With RS-DDH, we obtain for a substitutional P impurity at the N site in Ca3GeN3 (space group R-3) (1 out of 12) a calculated max. energy gap near EF of 1.508 eV and a calculated energy of the lowest unoccupied state relative to the highest occupied state of 1.508 eV.
Calculations on the SnCdNaKS4(100) surface (space group I-4) (7.0 Å thick) with HSE06 yield an ionisation energy of 6.61 eV.
With r²SCAN, we obtain for the InGaAs2(110) surface (space group Pmc21) (7.2 Å thick) an ionisation energy of 5.18 eV.
With HSE06, we obtain for the CuNiCo2(11-20) surface (space group P3m1) (4.9 Å thick) (remark: doubtful: it includes the strain energy of another functional's geometry) a surface formation energy of 1.66 J m-2.
Calculations on a neutral Eu vacancy in EuLiPSe4 (space group Ama2) (supercell of 28 atoms) with PBEsol yield a D(E) averaged from about 0.4 eV below to about 0.4 eV above EF of 1.119 states/eV per atom, a spin polarization near EF of 78.09 %, a net spin magnetisation per cell of 19.17 μ_B and a maximum atom-resolved spin moment of 6.602 μ_B.
With r²SCAN+rVV10, we obtain for InSbSe (space group Cm) an electron effective mass m* of 0.27 m₀.
With mBEEF, we obtain for the (11-20) surface of Li4SrAs2 (space group R-3m) (6.6 Å film) an electron affinity of 3.08 eV.
Calculations on the AuRa2O3(100) surface (space group Immm) (7.7 Å thick) with HSE06 yield a vacuum work function of 2.00 eV.